## clean (111) surface of copper, reaction [C2H2N3]* + Ru(EtCp)2 → EtCp* + [C2H2N3]Ru(EtCp)* (Ru(EtCp)2 = bis(ethylcyclopentadienyl)ruthenium) at a full inhibitor layer of 1,2,4-triazole (bound by triazole → C2H2N3* + ½ H2; 5.4 per nm²), 1.48 nm² periodic slab, gas held at 10 Pa
transition-state theory on rev-vdW-DF2//r2SCAN+rVV10 results
remark: not checked against measurements; from a constrained structure, not a true saddle; its electronic state is in doubt; with estimated vibrations
log10 of the rate constant from the adsorbed state in s⁻¹ at 250 °C: -26.7

## TiN(100) (clean surface), reaction [C6H6N]* + MoOCl4 → Cl* + [C6H6N]MoOCl3 at a full inhibitor layer of aniline (bound by aniline → C6H6N* + ½ H2; 4.5 per nm²), slab cell with a surface area of 1.78 nm²
rev-vdW-DF2//r2SCAN+rVV10 results
remark: not checked against measurements; other bonds change too; the top may be a constrained point on the way into the layer
energy of the transition state with respect to the separated reactants: 0.05 eV

## clean (111) surface of platinum, tetrakis(dimethylamido)hafnium adsorbed on a full inhibitor layer of butylphosphonic acid (bound by BuPO3H2 → PC4H10O3* + ½ H2; 4.8 per nm²), less one molecule per cell,, slab cell with a surface area of 1.67 nm²
r2SCAN+rVV10 results
remark: not checked against measurements; the reference layer relaxed to a lower form
energy of molecular adsorption, with negative values meaning bound: -1.35 eV

## a-HfO2 surface covered with fluorine at 6.7 atoms/nm², reaction Mo(CO)6 → Mo(CO)5* + CO, 1.19 nm² periodic slab, gas held at 10 Pa
transition-state theory on ωB97M-V//r2SCAN+rVV10 results
remark: not checked against measurements; one patch of a glass that a learned potential made; the slab has a lower form
Arrhenius activation energy for product desorption into the gas phase at 250 °C: 0.28 eV
log10 of the first-order rate constant for desorption of the gaseous product in s⁻¹ at 250 °C: 12.7